{"formula": "Al5SbAs4", "sg": "R3m", "xc": "MACE-MPA-0 (machine-learned potential)", "elastic stiffness constant C44 [GPa]": 28.05, "polycrystalline Poisson's ratio ν (Hill average)": 0.315, "theoretical Vickers hardness (Hv, empirical model) [GPa]": 4.765, "speed of sound (longitudinal, polycrystalline) [km/s]": 5.554, "shear sound speed (polycrystalline) [km/s]": 2.890, "Debye temperature from elastic constants [K]": 331.7}
{"formula": "ordered GeS0.5Se0.5", "sg": "R-3m, #166", "xc": "SevenNet-l3i5 (machine-learned potential)", "elastic stiffness constant C44 [GPa]": 44.94, "polycrystalline Poisson's ratio ν (Hill average)": 0.257, "speed of sound (longitudinal, polycrystalline) [km/s]": 4.430, "shear sound speed (polycrystalline) [km/s]": 2.533, "Debye temperature from elastic constants [K]": 300.9}
{"formula": "SnGe7Pb4", "sg": "P3m1", "xc": "PET-MAD-S 1.6 (machine-learned potential)", "elastic stiffness constant C44 [GPa]": 18.71}
{"formula": "ordered In2S1.5Se1.5", "sg": "R32, #155", "xc": "PET-MAD-S 1.6 (machine-learned potential)", "elastic stiffness constant C44 [GPa]": 16.58, "polycrystalline Poisson's ratio ν (Hill average)": 0.364, "speed of sound (longitudinal, polycrystalline) [km/s]": 4.293, "shear sound speed (polycrystalline) [km/s]": 1.986, "Debye temperature from elastic constants [K]": 230.9}